DFT results

When tetragonal Mn11Pd21 [P4/mmm, tetragonal] is calculated with r2SCAN, the volume is 14.8 Å³/atom.
When monoclinic Na3LiPa2Te6 [C2/m, monoclinic] is calculated with r²SCAN+rVV10, the energy above hull is 4 meV/atom, the cohesive energy is 3.96 eV/atom and the density is 5.73 g/cm³.
When rhombohedral KCd2Zn2P3 [R-3m, rhombohedral] is calculated with r2SCAN, the electron mass (in the ab plane) is 0.12 m_e and the electron mass (along c) is 0.16 m_e.
When tetragonal MnPd6As [P4/mmm, tetragonal] is calculated with r2SCAN, the energy of formation is -0.29 eV/atom.
We ran r2SCAN on LuScO3 [P63/mmc] and found that its bulk over shear modulus is 2.23, its longitudinal sound speed is 6.35 km/s, its transverse sound speed is 3.36 km/s, its mean sound speed is 3.76 km/s, its Debye temperature is 475 K and its minimum lattice thermal conductivity is 1.3 W/(m K).
We ran r2SCAN on cubic LaH2 and found that its elastic constant (C11) is 94.2 GPa, its elastic constant (C12) is 49.1 GPa and its elastic constant (C44) is 51.4 GPa.
We ran r2SCAN on monoclinic Ra2PrNbO6 [C2/m, monoclinic] (remark: 4f levels left out) and found that its energy above hull is 0.0 meV/atom, its density is 7.81 g/cm³ and its formation energy with spin-orbit coupling is -3.200 eV/atom.
We ran r²SCAN + spin-orbit coupling on monoclinic CsRbGeS3 [C2/m, monoclinic] and found that its valence spin splitting is 0.00 meV, its valence spin splitting coefficient α is 0.00 eV Å, its conduction spin splitting is 0.00 meV and its conduction spin splitting coefficient α is 0.00 eV Å.
We ran r2SCAN on cubic NbFe2Ru [F-43m, cubic] and found that its plasma frequency is 2.83 eV, its rms Fermi velocity is 3.53 ×10⁵ m/s, its resistivity times mean free path is 24.6 ×10⁻¹⁶ Ω m² and its spin polarisation of current is 49 %.
When monoclinic Sr3AuGa [C2/m, monoclinic] is calculated with r2SCAN, the mean Bader basin volume (Sr) is 29.8 Å³, the mean Bader basin volume (Au) is 47.4 Å³ and the mean Bader basin volume (Ga) is 42.8 Å³.
When fluorite-type NiSi2 is calculated with r2SCAN, the bulk modulus is 163 GPa.
We ran r2SCAN on Sc3Co2In3 [P-62m] and found that its electrons per atom (filled shells, In 5p) is 2.4 and its band centre from the Fermi level (filled shells, In 5p) is -2.69 eV.